First-principles data

formula & symmetry & case & functional & remark & result \\
\hline
Cu9YCa2 & No. 12 & neutral V_Ca center, 36 atoms per supercell & rev-vdW-DF2 & - & DOS within ~0.4 eV of E_F 0.457 states/eV per atom \\
HfSeTe (110) & No. 216 & 11.0 Å thin film & r²SCAN & - & theoretical direct gap E_g,dir 0.250 eV \\
Y3LaCa4Te7S & No. 8 & far configuration & r2SCAN+SOC & doubtful: it includes the strain energy of another functional's geometry & pair interaction energy (negative = attractive) 0.054 eV \\
W2MoGe2Si4 & I4mm & - & SevenNet-l3i5 (machine-learned potential) & - & bulk modulus 214 GPa \\
Cd5SSe2Te2 & Cm & (010) surface, 4.4 Å film & HSE06 & - & theoretical direct gap E_g,dir 2.788 eV \\
Al8Pt3CuTi4 & No. 139 & - & MACE-MPA-0 (machine-learned potential) & - & bulk modulus 147 GPa \\
AgMgCl3 (010) & No. 11 & 13.0 Å thin film & HISS & - & theoretical direct gap E_g,dir 5.048 eV \\
SnPb2STe2 & No. 156 & Cl_Te center (next to 6 Pb), substitution level 1/8 & r²SCAN & - & unit-cell edge length a 4.468 Å; ⟨d⟩ from the doped site to its 6 NNs 3.256 Å \\